{"compound": "V_O + N near the interface of a-HfO2 on a-SiO2 (model 2)", "system": "z = 0.3 Å into amorphous HfO2, with z = 0 at interface 1", "method": "HSE06", "remark": "one site in one model; a lower structure may be missing; not checked against measurements", "passivation reaction energy at the midgap Fermi level of amorphous HfO2, chemical potential set by N2 molecules (negative if exothermic) [eV]": 0.63, "defect passivation energy using NH3 precursor, 3/2 H2 released, mid-gap Fermi level of amorphous HfO2 (negative = energy released) [eV]": 1.74}
{"compound": "V_S–N complex near the a-HfO2/1L-WS2 interface", "system": "distance to interface 1 = 1.5 Å, in 1L-WS2", "method": "HSE06+D3(BJ)", "remark": "one site in one model; not checked against measurements", "ΔE_pass vs. N2 molecules, Fermi level at the monolayer WS2 midgap (exothermic < 0) [eV]": -1.79, "passivation reaction energy (negative if exothermic) from NH3, releasing 3/2 H2 (Fermi level at mid-gap of monolayer WS2) [eV]": -0.67}
{"compound": "V_O+N near the a-Al2O3/ZnO(11-20) interface", "system": "z = 0.5 Å into amorphous Al2O3, with z = 0 at interface 1", "method": "HSE06", "remark": "one site in one model; a lower structure may be missing; includes a wider rearrangement of the stack; not checked against measurements", "final-minus-initial energy of the passivation reaction, exchanging atoms with molecular N2, at EF = Ev + Eg/2 of ZnO [eV]": 2.98, "passivation energy ΔE_pass with NH3 as precursor and 3/2 H2 as by-product (negative = exothermic), EF at midgap of ZnO [eV]": 4.09}
{"compound": "V_O–N complex near the a-HfO2/1L-MoS2 interface", "system": "z = 1.1 Å into amorphous HfO2, with z = 0 at interface 1", "method": "HISS", "remark": "one site in one model; the defect moves or rebonds away from this site; a lower structure may be missing; not checked against measurements", "ΔE_pass vs. N2 molecules, Fermi level at the monolayer MoS2 midgap (exothermic < 0) [eV]": 3.00, "passivation reaction energy (negative if exothermic) from NH3, releasing 3/2 H2 (Fermi level at mid-gap of monolayer MoS2) [eV]": 4.22}